{"compound": "uncovered (111) face of CoSi₂ with a terminal silicon–cobalt–silicon trilayer", "system": "surface Si atom (bonded to H, 3 Co and 3 Si; level with the adsorbate-free surface's top heavy atom) beside reacted SiHMe3 (split into C3H9Si (on Co) and H (on Co and Si)), adsorbed at an areal density of 0.91/nm²", "method": "PBEsol ΔSCF on r²SCAN+rVV10 geometries", "remark": "its lab check passed, but had no case like this; other products may be lower", "Si 2p3/2 XPS peak position on a Fermi-referenced binding-energy scale calibrated with one measured line [eV]": 99.27, "Si 2p3/2 binding energy shift relative to the substrate peak [eV]": -0.31}
{"compound": "am-SiO₂ with a surface OH concentration of 4.1 per nm²", "system": "Si atom (in H3OSi; bonded to 2 H and O, and to O of the surface) of the adsorbed product of the step O-SiH2I* + H2O → O-SiH2(OH)* + HI (earlier: SiH2I2 binds at O-H and loses I as HI), adsorbed at an areal density of 0.69/nm²", "method": "PBEsol ΔSCF on r²SCAN+rVV10 geometries", "remark": "its lab check passed, but had no case like this; one small patch, and a learned potential made the glass; the surface is metastable, as it has a lower form; the product may have lower forms", "silicon 2p3/2 ionisation energy referred to the adsorbate-free surface's vacuum level after calibration against a single measured line [eV]": 107.76, "Si 2p3/2 binding energy shift relative to the substrate peak [eV]": -0.83}